Calculated properties

## Cu₂ZnSnS₃Se (space group P1, triclinic), P1 order with 42% unlike pairs
PBE0 results
remark: doubtful: it includes the strain energy of another functional's geometry
energy measured from that of the P1 ordering with an unlike-pair fraction of 50%: 0.959 meV/atom

## orthorhombic tungsten monophosphide
DFT-LDA results
heat of formation: -0.5 eV per atom

## niobium(IV) selenide, 2D sheet
revPBE results
WF: 5.4 eV

## MgCdHg₃Se₅ (space group Imm2, orthorhombic)
PET-OMat-S (machine-learned potential) results
remark: without LO-TO splitting
highest Γ-point phonon frequency: 273 cm-1

## CoCuSi₂ (space group Pmc2₁, orthorhombic), +1% biaxial strain in the (001) plane
r2SCAN meta-GGA results
computed band-gap energy: 0.0 eV

## CSi₉ (space group R3m, rhombohedral)
PET-OMat-S (machine-learned potential) results
heat of formation: 0.2 eV per atom

## cesium hexafluorobromate(V) (space group R3̄, rhombohedral)
WC results
computed band-gap energy: 4.0 eV

## Sn₂ZrSiGe₄ (space group Cm, monoclinic), Cm order with 0% unlike pairs
r2SCAN meta-GGA results
average volume per atom: 25 A^3/atom